Formula  Space group  System  Functional  Remark  Result
3C-SiC  F-43m  Co on Si's site, 3C polytype, charge 0, spin 1/2, about Cs symmetry, nucleus: Si with 4 C at 1.88 to 1.90 Å, 3.08 Å from the atom with the most spin, mean of 2 alike, the lower in isotropic coupling's size of 2 such  r²SCAN on HSE06 geometries  the isotropic part lacks core polarization  ²⁹Si isotropic hf coupling (A_xx + A_yy + A_zz)/3 -5.86 MHz; ²⁹Si anisotropic hyperfine parameter b (with A∥ = a + 2b) -0.48 MHz
Pb adatom on free-standing 1H-MoTe2 monolayer with a Mo monovacancy  -  as adsorbed  r²SCAN+rVV10  -  Q_B(Pb) 0.58 e; local magnetic moment on the Pb atom from Hirshfeld partitioning 0.01 μB; net spin moment 0.0 μB; nearest-neighbour Pb–Te distance 2.91 Å
reaction Cu(P(CH3)3)(acac)* → Cu(P(CH3)3)* + acac* on Al-terminated θ-CuAl2(001) precovered with 16.4 H per nm²  -  1.83 nm² cell, acac: acetylacetonate  harmonic transition-state theory on optB88-vdW//rev-vdW-DF2  the same calculation in rev-vdW-DF2 missed its lab check on clean surfaces' barriers; the surface itself rearranges; a bond is so stretched that an adsorbate may be little more than its pieces; the layer rearranges into a higher form than its reference, and a lower one may exist; an adsorbed state may be short-lived; it may split as it lands; may include a further rebuilding of the surface; may be too fast, as any rise to the separated fragments isn't counted; further bonds break past the saddle  log10 of the forward rate constant in s⁻¹ at 200 °C 12.5; log10 of the forward rate constant in s⁻¹ at 300 °C 12.7; log10 of the forward rate constant in s⁻¹ at 400 °C 12.8
germanium-I  -  substitutional Mo (MoGe), at the measured lattice, charge 0, spin 1, about Td symmetry, nucleus: Mo with 4 Ge at 2.48 to 2.49 Å, part of the defect and with the most spin  DD-PBE0 on HSE06 geometries  not checked against measurements  ⁹⁵Mo nuclear quadrupole coupling constant 0.00 MHz
threefold-coordinated Ge with a dangling bond, bonded to two Ge and one Si, near the interface of SiO2 on strain-relaxed Si0.25Ge0.75(001)  -  0.5 Å into the Si0.25Ge0.75 from interface 2, total charge 0, reaction: Ge-H → bare Ge + H in a nearby bond  HISS + transition-state theory with a kT/h prefactor  one path at one site in one model; more than one step, with one saddle converged; the same calculation in HSE06 missed its lab check  lg(k_f/s⁻¹), ZPE-corrected, at 125 °C -16.5; lg(k_f/s⁻¹), ZPE-corrected, at 400 °C -4.3
hydroxylated (-111) surface of monoclinic HfO2 with 2.3 terminal and 2.3 bridging OH groups per nm²  -  adsorbed product of the step O-H* + Ir(acac)3 → O-Ir(acac)2* + Hacac, coverage 0.76 × 10¹⁴ cm⁻²  r²SCAN on r²SCAN+rVV10 geometries  the product may have lower forms  ΔE_vac (adsorbate-covered minus adsorbate-free surface) -0.95 eV
gaseous ZnEt(tBu)  -  name: (tert-butyl)(ethyl)zinc  binary-encounter-Bethe (BEB) theory on G0W0 levels//ωB97X-D3(BJ)  not checked against measurements  electron ionization (EI) cross-section peak energy 75 eV
SiH3SiH2SiH2 adsorbed on the Si-terminated NiSi2(111) surface precovered with 15.6 Si atoms/nm²  -  periodic surface cell of 1.15 square nanometres  rev-vdW-DF2  the surface itself rearranges; the layer rearranges into a lower form than its reference  minimum Si-Si bond length between adsorbate and surface 2.35 Å; max. Si-H bond length (adsorbate) 1.50 Å; Si–Si bond length in the adsorbate 2.35 Å
polar Pca2₁ Hf0.5Zr0.5O2 with cation-site fractions of 6.25% Ge and 6.25% Ti  -  no applied stress, one quasirandom Hf14Zr14Ge2Ti2O64 supercell, single-domain homogeneous reversal, Pbcm-mediated, O crossing from one side of the cation planes to the other  PBEsol  not checked against measurements  ΔE_sw (switching barrier) 141.6 meV per formula unit; reaction energy of polarization switching, E_final − E_initial, without dopant rearrangement 0.5 meV per formula unit; half the switched polarization along c 79.4 μC/cm2
bare, unpassivated NiSi(010) (space group No. 62, Pnma setting, b shortest)  -  surface Ni atom (bonded to 4 Si, and to 2 C of the adsorbate; 0.1 Å above the adsorbate-free surface's top heavy atom) beside intact adsorbed RuCp2, coverage 0.89 × 10¹⁴ cm⁻²  RPBE ΔSCF on r²SCAN+rVV10 geometries  its lab check passed, but had no case like this; the thin slab distorts; the surface is metastable, as it has a lower form; partly dissociated, with a bond stretched by over 18%; its calibration, in a metal, may not carry over  Ni 2p3/2 binding energy (referenced to the Fermi level, calibrated to one measured line) 852.96 eV
wurtzite AlN  P63mc  Zn on Al's site next to a vacancy of N, net spin 1 μB at charge -1 and 0 μB at charge -2  DD-r²SCAN  -  mass-weighted lattice relaxation ΔQ between the -1 and -2 charge states 1.73 amu^½ Å; largest atomic displacement between the -1 and -2 charge states 0.14 Å
wurtzite gallium nitride  P63mc, #186  B–Li defect pair (BGa–LiGa), total spin moment of 1 μB in the +1 charge state and 0 μB in the 0 charge state, with a metastable structure in the 0 charge state  DD-r²SCAN  the same atoms are lower as another defect; such barriers missed their lab check, and real ones can be far lower  ΔE_b for electron capture, q = +1 (classical, from potential energy curves along the configuration coordinate) 0.20 eV; ΔE_b for e⁻ capture (Marcus), initial charge state +1 0.09 eV; hole capture barrier from Marcus theory (initial charge state 0) 0.07 eV